Calculated properties

layered hexagonal (held flat) GaN with Ca on 8.33% of the cation sites and Zr on 8.33% of the cation sites, clamped to the wurtzite phase's (0001) plane at -2% biaxial strain, one quasi-random Ga40Ca4Zr4N48 cell by r²SCAN (remark: not checked against measurements) → a lattice parameter 3.208 angstrom, c-axis lattice constant 5.576 angstrom
In/Ta-substituted SrHfO<sub>3</sub> in the perovskite structure (1 Hf-site In and 1 Hf-site Ta per 8 f.u.), lowest-energy config. found, stress = 0, SG P-1, pseudocubic a ≤ b ≤ c by r2SCAN+rVV10 (remark: not checked against measurements) → unit cell parameter a 4.064 angstrom, unit-cell dimension b 4.070 angstrom, c lattice parameter 4.080 angstrom, V/Z 67.47 Å^3, average cation–anion–cation bond angle between linked octahedra 157.6 °, largest deviation of α, β or γ from 90° 0.2 °
SrTiO<sub>3</sub>/SrSnO<sub>3</sub> superlattice (perovskite structure, (110) orientation), stress-free P21 phase, 1 cation planes alternating with 1, pseudocubic frame with a ≤ b by GGA-PBEsol (remark: not checked against measurements) → unit cell parameter a 3.960 angstrom, unit-cell dimension b 3.962 angstrom, c lattice parameter 4.006 angstrom, V/Z 62.85 Å^3, average cation–anion–cation bond angle between linked octahedra 161.9 °, largest deviation of α, β or γ from 90° 0.2 °
Pca2₁ ZrO<sub>2</sub> with 6.25% La on cation sites and 3.12% Cl on anion sites, zero external stress, random alloy modelled by one Zr<sub>30</sub>La<sub>2</sub>O<sub>62</sub>Cl<sub>2</sub> SQS by HSE (remark: not checked against measurements) → a lattice parameter 5.336 angstrom, cell length b 5.126 angstrom, c-axis lattice constant 5.150 angstrom